First-principles data

compound, symmetry, theory, remark, total magnetic moment per atom [Bohr magnetons per atom]
RbOCN, Pbcm, r²SCAN+rVV10, -, 0.0
Sr2Mg3O5, #71, DFT-r2SCAN, -, 0.0
Sr2SnWO6, Cmc21, DFT-r2SCAN, -, 0.0
Mo5P3, #59, r²SCAN+rVV10, -, 0.0
Ni2AlZr2N5, #7, DFT-r2SCAN, -, 0.1
Mn6RhSi, Fm-3m, DFT-r2SCAN, -, 0.7
FePd2Cu, #123, DFT-r2SCAN, -, 0.0
MgHfAl, #143, DFT-r2SCAN, -, 0.0
FePtSi2, Pmc21, DFT-r2SCAN, -, 0.0
Na2MnNb2O5, #160, r²SCAN+U, -, 0.0
Li2CoFeAlS5, #1, DFT-r2SCAN, the magnetic order is undecided, 0.2
Zr2AgSi, #139, DFT-r2SCAN, -, 0.0